Computed values

HSE06 on r²SCAN geometries gives an In atom (bonded to 5 O; to 6 O without the defect; 2.44 Å from the defect) at an O vacancy (charge +2; the missing O was bonded to 3 In; nearest metals In at 2.2 Å, In at 2.4 Å, In at 2.7 Å, Zn at 2.9 Å and In at 3.4 Å) in a-InZnO (In:Zn = 5:1) (remark: such values missed their lab check, which had only other elements; a learned potential made the glass) a quadrupole coupling C_Q of ¹¹⁵In of -317 MHz.
LAK on r²SCAN geometries predicts that an In atom (with a share of the trapped electrons; neighbours O at 2.11, 2.12 and 2.14 Å; H at 2.25 Å; nearest metal In at 2.87 Å; 1.47 Å from the defect) at an O vacancy with one H 2.3 Å away (charge -1; as H on metal; the missing O was bonded to 3 In; the metals nearest to the vacant site are In at 1.5 Å, In at 1.9 Å, In at 2.3 Å, In at 3.1 Å and In at 3.5 Å) in amorphous In-Ga-Zn oxide (In:Ga:Zn = 10:1:1) (remark: such values missed their lab check, which had only other elements; a learned potential made the glass; it may ionize in a larger cell; metals trap two of the electrons, and in HSE06 such forms are almost never as stable as charge +1) has a quadrupole coupling C_Q of ¹¹⁵In of -179 MHz and a field-gradient asymmetry η of 0.39.
DFT-r2SCAN predicts that an In atom (neighbours O at 2.04, 2.13, 2.24, 2.27 and 2.30 Å; H at 1.84 Å; nearest metal In at 3.18 Å; 1.84 Å from the defect) at interstitial H (charge -1; as H on metal; nearest metals In at 1.8 Å, In at 2.0 Å, Ga at 2.7 Å, In at 3.5 Å and In at 3.6 Å) in a-InGaO (In:Ga = 2:1) (remark: such values missed their lab check, which had only other elements; a learned potential made the glass; usually not the lowest form at this charge; includes a lasting rearrangement of the glass) has a quadrupole coupling C_Q of ¹¹⁵In of -262 MHz and a field-gradient asymmetry η of 0.80.
LAK on r²SCAN geometries predicts that an In atom (bonded to 6 O; 2.83 Å from the defect) at an O vacancy holding two H (charge +2; as one H on metal and a hydroxyl; the missing O was bonded to 4 In; nearest metals In at 2.1 Å, In at 2.3 Å, In at 2.3 Å, In at 2.7 Å and Zn at 3.7 Å) in amorphous In-Zn oxide (In:Zn = 2:1) (remark: such values missed their lab check, which had only other elements; a learned potential made the glass) has a quadrupole coupling C_Q of ¹¹⁵In of -209 MHz.